{"compound": "delafossite CuLaO2", "method": "DFT (PBE)", "remark": "the highest of several in any direction", "LO phonon at Γ [cm⁻¹]": 666}
{"compound": "chalcopyrite CdSiP2", "method": "r²SCAN+D4", "remark": "the highest of several in any direction", "LO phonon at Γ [cm⁻¹]": 510}
{"compound": "matlockite-type BiOBr", "method": "RPBE", "remark": "it relaxed far from the starting structure; the highest of several in any direction", "LO phonon at Γ [cm⁻¹]": 481}
{"compound": "MgAl2O4 spinel", "space_group": "Fd-3m", "method": "r²SCAN+D3", "remark": "the highest of several", "LO phonon at Γ [cm⁻¹]": 863}